Relaxed structures from a DFT study of the N vacancy at the perfect basal screw dislocation in AlN (P63mc)

They can include metastable forms and reference structures, such as a clean host or a free molecule. Learned potentials proposed many of the starting structures, and made any amorphous part.

The defect in the dipole's cell (Al288N287, charge -1), relaxed in r2SCAN:
575
Lattice="16.2484 -14.9327 1.5532 16.1962 14.9327 -1.5536 0 0 12.4276" pbc="T T T"
N 22.728 7.16 -0.672
Al 10.136 7.747 -0.579
Al 20.937 7.76 -0.494
N 20.938 9.663 -0.462
N 20.923 4.717 -0.414
Al 11.943 5.273 -0.386
N 11.933 7.165 -0.428
N 17.325 7.181 -0.376
Al 15.53 7.765 -0.36
Al 11.943 10.23 -0.421
Al 17.325 10.254 -0.352
N 15.536 4.687 -0.293
Al 17.329 5.284 -0.313
N 15.532 9.66 -0.349
N 17.323 12.15 -0.277
N 11.927 2.184 -0.174
N 17.326 2.203 -0.162
Al 15.536 2.789 -0.156
Al 15.53 12.74 -0.241
Al 25.351 0.202 0.05
Al 17.364 0.305 0.05
N 15.571 -0.294 0.094
Al 11.961 0.283 0.145
Al 15.569 -2.193 0.247
N 3.774 2.198 0.193
Al 29.043 2.788 0.205
N 11.965 -2.803 0.346
N 10.203 -0.315 0.343
Al 21 -2.171 0.354
N 25.406 2.153 0.415
Al 10.179 -2.201 0.494
Al 7.441 2.785 0.526
N 10.164 -5.278 0.618
N 7.438 4.679 0.592
Al 25.438 5.249 0.609
Al 22.767 -4.675 0.669
N 22.758 -2.79 0.698
Al 6.536 -4.68 0.923
N 23.659 4.665 0.947
Al 23.644 7.751 0.856
N 26.399 -5.298 0.966
N 6.522 -2.778 0.957
Al 23.647 2.725 1.004
Al 9.226 5.262 0.961
N 9.219 7.157 0.96
Al 20.027 5.289 1.148
N 20.022 7.186 1.076
Al 12.838 7.754 1.136
N 12.845 9.642 1.139
Al 20.026 10.248 1.11
N 28.219 -2.82 1.245
Al 4.731 -2.204 1.175
Al 26.437 -2.215 1.163
N 9.177 2.178 1.232
N 12.846 4.679 1.193
N 18.233 4.695 1.243
Al 14.638 5.275 1.247
N 14.633 7.17 1.194
Al 18.228 7.768 1.169
N 18.229 9.665 1.191
Al 14.633 10.246 1.21
Al 6.48 0.319 1.309
N 20.027 2.208 1.293
N 14.644 12.14 1.301
Al 18.225 12.737 1.285
N 4.719 -0.306 1.381
N 26.527 -0.348 1.395
N 14.628 2.192 1.413
Al 12.84 2.785 1.364
Al 18.238 2.792 1.364
N 31.779 -0.294 1.463
Al 1.119 0.301 1.477
Al 28.23 0.296 1.477
N 18.306 -0.281 1.612
Al 14.661 0.293 1.627
Al 20.13 0.315 1.564
N 14.645 -12.735 1.69
Al 18.24 -12.136 1.71
N 12.88 -0.306 1.712
N 18.258 -10.238 1.849
N 14.665 -2.79 1.817
Al 18.281 -2.181 1.803
N 28.165 2.197 1.763
Al 4.682 2.804 1.789
N 12.867 -10.248 1.925
Al 14.658 -9.655 1.86
Al 20.049 -9.641 1.937
N 14.659 -7.758 1.916
Al 18.26 -7.159 1.932
N 18.266 -5.264 1.912
Al 14.664 -4.686 1.907
N 20.063 -2.772 1.909
Al 12.873 -2.203 1.869
Al 9.222 0.265 1.888
N 6.436 2.171 1.947
Al 26.37 2.778 1.945
N 20.052 -7.751 2.023
Al 12.861 -7.177 1.985
N 12.87 -5.281 1.992
Al 20.064 -4.667 1.989
N 9.238 -2.784 2.093
N 26.377 4.677 2.122
Al 6.505 5.267 2.137
N 9.242 -7.771 2.168
N 23.689 -5.288 2.238
Al 9.249 -4.687 2.186
N 23.975 -0.391 2.214
Al 23.673 -7.18 2.257
Al 23.746 -2.193 2.269
N 22.728 7.171 2.434
N 7.455 -5.272 2.45
Al 25.491 -4.718 2.515
Al 7.455 -2.195 2.499
Al 22.737 5.263 2.499
Al 10.136 7.745 2.535
N 25.516 -2.853 2.646
N 10.154 4.673 2.56
Al 20.935 7.764 2.611
N 20.937 9.665 2.645
N 3.82 -2.786 2.728
N 7.503 -0.301 2.712
N 22.687 2.174 2.665
N 20.934 4.705 2.699
Al 11.942 5.271 2.722
N 11.933 7.162 2.681
N 17.324 7.179 2.728
Al 15.53 7.764 2.747
Al 11.938 10.231 2.687
Al 29.1 -2.201 2.83
Al 10.15 2.787 2.774
Al 20.93 2.801 2.818
N 15.536 4.686 2.814
Al 17.329 5.282 2.789
N 15.533 9.659 2.761
Al 17.326 10.253 2.755
N 17.326 12.149 2.833
N 11.926 2.183 2.93
N 17.323 2.2 2.936
Al 15.534 2.787 2.947
Al 15.533 12.739 2.872
N 2.025 -0.296 3.005
N 29.129 -0.305 3.013
Al 25.522 0.24 2.964
Al 3.807 0.307 2.985
Al 30.892 0.299 3.049
Al 17.372 0.301 3.138
N 17.343 -12.734 3.241
N 15.576 -0.295 3.191
N 20.986 -0.3 3.206
Al 11.96 0.282 3.248
Al 15.552 -12.14 3.258
Al 15.571 -2.194 3.349
Al 22.761 0.319 3.297
N 3.775 2.198 3.301
Al 29.069 2.795 3.322
N 15.564 -10.242 3.398
Al 17.356 -9.647 3.408
N 17.363 -2.778 3.365
N 10.201 -0.314 3.447
N 20.957 -10.232 3.49
Al 11.964 -9.659 3.507
N 11.956 -7.759 3.549
N 17.357 -7.752 3.477
Al 15.562 -7.166 3.468
N 15.568 -5.271 3.461
Al 17.364 -4.674 3.453
N 11.965 -2.803 3.45
Al 20.987 -2.196 3.466
N 25.436 2.182 3.501
Al 20.962 -7.164 3.594
N 20.97 -5.27 3.564
Al 11.963 -4.697 3.551
Al 10.179 -2.2 3.599
Al 7.441 2.785 3.635
Al 10.158 -7.177 3.702
N 10.166 -5.275 3.723
N 7.438 4.678 3.701
Al 25.452 5.269 3.712
N 22.754 -7.77 3.784
Al 22.768 -4.681 3.764
N 22.756 -2.799 3.766
Al 6.536 -4.678 4.029
N 23.664 4.692 4.046
Al 23.645 7.763 3.961
N 26.398 -5.302 4.088
N 6.521 -2.777 4.064
Al 23.675 2.789 4.095
Al 9.225 5.263 4.07
N 9.215 7.157 4.069
Al 26.416 -2.21 4.24
Al 20.02 5.292 4.248
N 20.018 7.188 4.178
Al 12.834 7.759 4.243
N 12.84 9.649 4.249
Al 20.024 10.252 4.216
Al 4.731 -2.203 4.282
N 9.178 2.179 4.34
N 12.843 4.68 4.301
N 18.225 4.7 4.349
N 14.629 7.173 4.3
Al 18.225 7.77 4.274
N 18.228 9.666 4.298
Al 14.629 10.249 4.317
N 28.204 -2.813 4.353
Al 6.48 0.32 4.417
N 19.997 2.208 4.404
Al 14.633 5.277 4.351
N 14.634 12.144 4.408
Al 18.224 12.739 4.394
N 4.719 -0.305 4.489
N 26.478 -0.331 4.48
N 14.622 2.192 4.514
Al 12.835 2.786 4.469
Al 18.217 2.799 4.468
N 31.789 -0.296 4.585
Al 1.125 0.302 4.59
Al 28.21 0.293 4.586
N 18.257 -0.289 4.725
Al 14.653 0.292 4.724
Al 20.046 0.315 4.698
N 14.665 -12.733 4.803
Al 18.242 -12.135 4.818
N 12.874 -0.307 4.814
N 14.664 -2.791 4.919
Al 18.264 -2.189 4.912
N 28.168 2.198 4.867
Al 4.682 2.806 4.897
N 12.878 -10.241 5.036
N 18.258 -10.237 4.956
Al 14.667 -9.652 4.969
Al 20.049 -9.641 5.044
N 14.663 -7.755 5.023
Al 18.258 -7.161 5.039
N 18.263 -5.267 5.018
Al 14.665 -4.686 5.012
N 20.05 -2.78 5.019
Al 12.872 -2.203 4.973
Al 9.223 0.265 4.995
Al 26.381 2.793 5.038
N 20.051 -7.75 5.131
Al 12.866 -7.172 5.093
N 12.871 -5.278 5.098
Al 20.06 -4.674 5.096
N 23.758 -0.3 5.112
N 6.436 2.171 5.055
N 9.239 -2.781 5.199
N 26.383 4.691 5.225
Al 6.506 5.272 5.245
N 9.244 -7.758 5.274
N 23.682 -5.279 5.345
Al 9.251 -4.683 5.291
Al 23.686 -2.176 5.32
Al 23.672 -7.174 5.365
N 22.723 7.187 5.535
N 7.457 -5.264 5.556
Al 25.473 -4.687 5.616
Al 7.456 -2.195 5.605
Al 22.726 5.287 5.599
Al 10.129 7.76 5.638
N 25.464 -2.795 5.738
N 22.657 2.203 5.732
N 10.153 4.675 5.668
Al 20.93 7.772 5.714
N 3.819 -2.784 5.836
N 7.504 -0.3 5.819
N 20.924 4.72 5.803
Al 11.939 5.276 5.829
N 11.926 7.171 5.788
N 17.319 7.185 5.834
N 20.936 9.67 5.75
Al 11.927 10.244 5.792
Al 29.088 -2.196 5.936
Al 10.15 2.789 5.883
Al 20.9 2.82 5.917
N 15.527 4.69 5.919
Al 17.318 5.289 5.892
Al 15.525 7.769 5.854
N 15.529 9.663 5.868
Al 17.322 10.256 5.862
N 17.319 12.152 5.939
Al 25.424 0.266 5.99
N 11.926 2.184 6.039
N 17.298 2.203 6.038
Al 15.524 12.742 5.979
N 2.026 -0.295 6.118
N 29.108 -0.302 6.123
Al 3.807 0.308 6.095
Al 15.516 2.793 6.051
Al 17.322 0.304 6.24
Al 30.878 0.299 6.159
N 15.543 -0.299 6.294
N 20.926 -0.287 6.31
N 17.349 -12.733 6.351
Al 15.559 -12.138 6.372
Al 11.96 0.282 6.355
Al 22.686 0.356 6.407
N 3.775 2.199 6.409
Al 29.065 2.795 6.43
N 15.568 -10.241 6.509
Al 17.358 -9.646 6.518
N 17.352 -2.786 6.472
Al 15.561 -2.196 6.456
N 20.957 -10.229 6.599
Al 11.971 -9.651 6.614
N 17.358 -7.752 6.585
Al 15.562 -7.166 6.577
N 15.564 -5.272 6.569
Al 17.36 -4.679 6.561
N 11.967 -2.801 6.558
Al 20.955 -2.188 6.579
N 10.202 -0.314 6.555
N 25.396 2.199 6.566
N 11.959 -7.753 6.656
Al 20.962 -7.163 6.702
N 20.967 -5.271 6.671
Al 11.965 -4.694 6.659
Al 10.18 -2.2 6.707
Al 7.441 2.786 6.742
Al 10.161 -7.168 6.809
N 10.167 -5.269 6.83
N 7.438 4.68 6.808
Al 25.451 5.286 6.812
N 22.755 -7.763 6.893
Al 22.758 -4.665 6.865
N 22.735 -2.774 6.855
Al 6.536 -4.676 7.136
N 23.662 4.728 7.131
Al 23.642 7.763 7.07
N 26.383 -5.279 7.187
N 6.522 -2.775 7.171
Al 23.644 2.84 7.151
Al 9.223 5.27 7.175
N 9.211 7.168 7.173
Al 26.39 -2.18 7.335
Al 20.005 5.31 7.349
N 20.013 7.201 7.282
Al 12.831 7.766 7.349
Al 20.023 10.252 7.323
Al 4.732 -2.203 7.389
N 9.178 2.178 7.448
N 12.842 4.682 7.407
N 14.626 7.177 7.408
Al 18.22 7.776 7.38
N 12.833 9.659 7.352
N 18.225 9.671 7.404
Al 14.623 10.254 7.423
N 28.177 -2.798 7.456
N 26.406 -0.298 7.541
Al 6.482 0.32 7.524
N 19.953 2.222 7.492
N 18.211 4.709 7.451
Al 14.632 5.281 7.461
N 14.618 12.151 7.514
Al 18.224 12.739 7.499
N 4.721 -0.305 7.596
N 14.622 2.194 7.627
Al 12.835 2.788 7.579
Al 18.185 2.812 7.567
N 31.772 -0.294 7.696
Al 1.114 0.301 7.699
Al 28.16 0.298 7.68
N 18.191 -0.295 7.813
Al 14.649 0.292 7.838
Al 19.95 0.328 7.768
N 14.66 -12.733 7.91
Al 18.243 -12.134 7.929
N 12.872 -0.307 7.925
N 14.662 -2.79 8.03
Al 18.251 -2.192 8.018
N 28.141 2.201 7.963
Al 4.683 2.806 8.004
N 12.877 -10.241 8.144
N 18.259 -10.235 8.066
Al 14.667 -9.652 8.078
N 14.662 -7.756 8.132
Al 18.257 -7.161 8.148
N 18.258 -5.27 8.128
Al 14.664 -4.686 8.122
N 20.037 -2.796 8.124
Al 12.87 -2.203 8.083
N 23.702 -0.27 8.087
Al 9.224 0.265 8.103
Al 26.353 2.796 8.123
Al 20.05 -9.637 8.154
N 20.053 -7.743 8.242
Al 12.865 -7.172 8.203
N 12.87 -5.277 8.208
Al 20.056 -4.678 8.204
N 6.437 2.171 8.162
N 9.24 -2.782 8.307
N 26.37 4.689 8.324
Al 6.506 5.274 8.35
N 9.245 -7.747 8.378
Al 9.251 -4.685 8.4
Al 23.666 -2.146 8.415
Al 23.667 -7.155 8.474
N 23.672 -5.25 8.455
N 22.721 7.18 8.644
N 7.455 -5.264 8.664
Al 25.465 -4.666 8.72
Al 7.456 -2.196 8.713
N 22.608 2.301 8.714
Al 22.719 5.273 8.706
Al 10.129 7.764 8.741
N 25.445 -2.769 8.836
N 10.153 4.676 8.773
Al 20.929 7.767 8.824
N 3.819 -2.784 8.942
N 7.505 -0.301 8.927
N 20.9 4.748 8.902
Al 11.939 5.278 8.936
N 11.925 7.172 8.893
N 17.321 7.187 8.943
N 20.935 9.668 8.857
Al 11.924 10.251 8.899
Al 29.068 -2.189 9.039
Al 10.15 2.79 8.989
Al 20.861 2.861 8.987
N 15.53 4.69 9.027
Al 17.321 5.291 9.005
Al 15.527 7.77 8.961
N 15.53 9.665 8.971
Al 17.323 10.256 8.968
N 17.32 12.152 9.043
Al 25.357 0.304 9.08
N 11.926 2.185 9.148
Al 15.525 12.742 9.08
N 2.026 -0.296 9.221
N 29.054 -0.295 9.228
Al 3.807 0.307 9.2
N 17.308 2.205 9.157
Al 15.522 2.792 9.165
N 20.803 -0.307 9.306
Al 30.844 0.296 9.267
Al 22.528 0.452 9.313
N 15.548 -0.297 9.412
Al 17.33 0.303 9.363
N 17.342 -12.733 9.459
Al 15.551 -12.142 9.482
Al 11.961 0.283 9.466
N 3.774 2.198 9.515
Al 29.037 2.781 9.538
N 15.564 -10.244 9.619
Al 17.355 -9.647 9.627
N 17.353 -2.781 9.587
Al 15.561 -2.194 9.567
N 20.958 -10.23 9.705
Al 11.962 -9.658 9.722
N 17.356 -7.753 9.695
Al 15.56 -7.167 9.687
N 15.564 -5.272 9.678
Al 17.36 -4.676 9.671
N 11.966 -2.802 9.667
Al 20.947 -2.169 9.674
N 10.203 -0.315 9.664
N 25.373 2.203 9.651
N 11.956 -7.758 9.763
Al 20.967 -7.15 9.811
N 20.979 -5.249 9.783
Al 11.963 -4.696 9.768
Al 10.179 -2.201 9.815
Al 7.441 2.786 9.848
Al 10.157 -7.175 9.922
N 10.165 -5.273 9.94
N 7.438 4.68 9.913
Al 25.433 5.252 9.924
N 22.754 -7.762 9.997
Al 22.77 -4.624 9.989
N 22.766 -2.692 10.005
Al 6.535 -4.679 10.245
Al 23.604 2.759 10.23
N 23.645 4.683 10.234
Al 23.64 7.751 10.179
N 26.381 -5.273 10.285
N 6.522 -2.777 10.278
Al 9.223 5.268 10.28
N 9.213 7.166 10.277
Al 26.366 -2.175 10.449
N 20.016 7.199 10.397
N 12.84 9.653 10.45
Al 20.025 10.248 10.432
Al 4.731 -2.204 10.496
N 12.845 4.681 10.513
Al 20.014 5.307 10.47
N 14.63 7.174 10.514
Al 12.834 7.762 10.452
Al 18.223 7.774 10.49
N 18.226 9.669 10.511
Al 14.629 10.251 10.528
N 28.164 -2.786 10.564
Al 6.481 0.319 10.63
N 9.177 2.179 10.554
N 20.003 2.221 10.605
N 18.222 4.704 10.561
Al 14.636 5.279 10.569
N 14.632 12.145 10.616
Al 18.224 12.738 10.605
N 4.721 -0.306 10.702
N 26.277 -0.295 10.68
N 14.626 2.194 10.739
Al 12.839 2.787 10.687
Al 18.217 2.803 10.683
N 31.775 -0.294 10.786
Al 1.114 0.301 10.799
Al 28.092 0.282 10.801
N 18.239 -0.286 10.937
Al 20.025 0.32 10.876
N 14.64 -12.736 11.016
Al 18.241 -12.135 11.034
N 12.877 -0.306 11.036
Al 14.657 0.293 10.953
N 14.663 -2.79 11.141
Al 18.263 -2.185 11.129
N 28.116 2.184 11.076
Al 4.682 2.805 11.11
N 18.259 -10.236 11.172
Al 14.656 -9.657 11.185
N 14.658 -7.759 11.239
N 18.264 -5.265 11.234
Al 14.663 -4.686 11.23
N 20.051 -2.776 11.239
Al 12.871 -2.203 11.192
Al 9.223 0.265 11.21
N 12.865 -10.252 11.252
Al 20.05 -9.637 11.257
N 20.053 -7.745 11.343
Al 12.861 -7.177 11.311
Al 18.258 -7.159 11.254
N 12.869 -5.281 11.316
Al 20.06 -4.666 11.315
N 6.436 2.172 11.268
Al 26.314 2.74 11.253
N 9.238 -2.784 11.414
N 26.353 4.654 11.44
N 9.24 -7.769 11.487
Al 9.248 -4.687 11.508
Al 6.506 5.27 11.456
Al 23.669 -7.163 11.575
N 23.681 -5.261 11.557
Al 23.721 -2.153 11.66
N 7.454 -5.271 11.772
Al 25.477 -4.69 11.837
Al 7.455 -2.196 11.82
Al 22.738 0.372 11.821
Al 22.738 5.241 11.821
N 22.699 2.289 11.92
N 10.154 4.675 11.879
N 3.819 -2.786 12.049
N 25.486 -2.799 11.974
N 7.505 -0.301 12.034
Al 29.085 -2.195 12.142
Al 10.151 2.789 12.095
Al 20.92 2.819 12.122
N 2.025 -0.296 12.324
N 29.089 -0.301 12.303
Al 3.806 0.307 12.305
N 21.01 -0.282 12.435
Al 30.865 0.297 12.355
N 17.339 -12.734 12.562
Al 15.547 -12.142 12.581
N 15.563 -10.244 12.722
Al 17.354 -9.647 12.731
N 17.36 -2.777 12.695
N 20.957 -10.23 12.811
Al 11.944 -9.671 12.827
N 17.357 -7.752 12.8
Al 15.561 -7.167 12.791
N 15.567 -5.271 12.784
Al 17.363 -4.673 12.778
N 11.949 -7.767 12.87
Al 20.962 -7.162 12.916
N 20.972 -5.269 12.887
Al 11.961 -4.697 12.874
Al 10.153 -7.181 13.026
N 22.755 -7.766 13.101
